Calculated properties

| Formula | Symmetry | Functional | Mean ε2 over 800–2500 nm (interband only, no Drude term) |
|---|---|---|---|
| Y4Pd2InGe4 | C2/m | r²SCAN | 23 |
| Rh5AgGa4 | P4/mmm | r²SCAN | 28 |
| Zr5InPb3 | P6_3/mcm | r²SCAN | 27 |
| Ba4Bi3MgO12 | Im-3m | r²SCAN | 0.22 |
| ScZrCSe | P-6m2 | r²SCAN | 4.9 |
| V3C | Pnma | r²SCAN | 47 |
| TaRuBe | P-62m | r²SCAN | 13 |
| Ti2Ru3Sn | P4/mmm | r²SCAN | 19 |
| NiRuZnGa | Pmmm | r²SCAN | 23 |
| Y8SiTe3S3 | R-3m | r2SCAN+rVV10 | 19 |
| BaCuP2 | Cmcm | r²SCAN | 14 |
| Hf5Si3N | P6_3/mcm | r²SCAN | 28 |
| Y2Au2Si3 | Cmcm | r²SCAN | 29 |
| La2Au4ZnSi3 | P-4m2 | r²SCAN | 26 |
| DyAu3Al7 | R-3c | r²SCAN | 25 |
| ZrMn2Ni9 | P4/mmm | r²SCAN | 42 |
| Pd4Au5Ga | C2/m | r²SCAN | 31 |
| Sc3S | Cmcm | r²SCAN | 25 |
| CuSe2 | P63/mmc | r²SCAN | 15 |
| Ni3IrSi2 | Pmc2_1 | r²SCAN | 33 |
| Th2AuSi3 | P-6m2 | r²SCAN | 34 |
| Ti2NiAl | P4/mmm | r²SCAN | 36 |
| Th2Pd | I4/mcm | r²SCAN | 70 |
| NaAuGe | Imm2 | r²SCAN | 14 |